Computed values

| crystal | case | method | remark | result |
|---|---|---|---|---|
| polar o-Hf0.5Zr0.5O2 co-doped on the cation sublattice with Ga (3.12%) and Ta (3.12%) | fully relaxed, single Hf15Zr15GaTaO64 SQS | DFT-LDA | - | mean strain-clamped static permittivity, electronic plus ionic 23.2; κ along the long axis a (static, fixed strain) 20.3; ε_b at fixed strain (static) 25.6; static dielectric constant along the polar c axis at fixed strain 23.8 |
| aluminum nitride | vacancy on N's site, [defect] = 1×10²⁰ cm⁻³, q = +3, ignoring scattering from mobile carriers | HSE06 (partly with r2SCAN force constants) + T-matrix and Boltzmann transport | the same calculation in r2SCAN missed its lab check on dopants that give free carriers; the defect's scattering is probably a little low; a lower structure may have been missed; this charge state may not be the stable one | lattice thermal conductivity perpendicular to the c axis at 300 K 142 W/(m K); lattice thermal conductivity along the c axis at 300 K 135 W/(m K) |
| Pca2_1 ZrO2(001) ferroelectric capacitor with Ni-terminated NiSi2(001) electrodes under short-circuit boundary conditions | film thickness 8 cation planes, fluorite-structured NiSi2 strained in-plane to match the film, atomically sharp interfaces, single-domain state, P measured from cubic fluorite | self-consistent HSE06 on r2SCAN+rVV10 geometries | not checked against measurements; the electrode is strained by up to 5.8%; a hybrid is unreliable in the metal | out-of-plane E-field in the film (negative if depolarizing) -0.5 MV/cm |
| polar o-HfO2 with 6.25% of the cations replaced by Sr and 3.12% of the O sites left vacant as compensation | (001) thin film under +2% epitaxial strain, equal biaxial, one Hf30Sr2O62 SQS supercell, single-domain, Cartesian 1 along the longest lattice vector of the polar cell, 3 along +P with fluorite as the zero of polarization | r2SCAN meta-GGA | not checked against measurements | elastic stiffness coefficient c44 (Voigt notation) 80 GPa; elastic stiffness coefficient c55 (Voigt notation) 47 GPa; elastic stiffness coefficient c66 (Voigt notation) 83 GPa |
| tetragonal zirconia | Sc substituting for Zr (Sc_Zr) | r2SCAN meta-GGA | - | QTAIM charge of the Sc atom with the defect in the +1 charge state 2.13 e; QTAIM charge of the Sc atom with the defect in the -1 charge state 2.13 e |
| the reaction Ir(acac)(CO)2(g) + N2H4(g) → Ir(s) + 1/2 C2H4(g) + 2 HCN(g) + 4 CO(g) + 7/2 H2(g) | acac: acetylacetonate | ωB97M(2) with measured sublimation enthalpies | the same calculation in ωB97M-V missed its lab check | Δ_rH(298 K) 5.08 eV |
| gaseous 1,4-C6H4(NH2)2 | name: 1,4-diaminobenzene | r2SCAN-D4//ωB97X-D3(BJ) | - | ionization energy (adiabatic) 6.43 eV |
| amorphous In-Ga-Zn oxide (In:Ga:Zn = 3:1:2) | O atom (bonded to 1 In, 1 Ga and 1 Zn; 2.95 Å from the defect) at interstitial H (charge +1; as a hydroxyl; nearest metals Ga at 2.7 Å, In at 2.8 Å, In at 2.8 Å, In at 2.8 Å and Zn at 2.9 Å) | LAK on r2SCAN geometries | such values missed their lab check; a learned potential made the glass; includes a lasting rearrangement of the glass | ¹⁷O C_Q 4.72 MHz |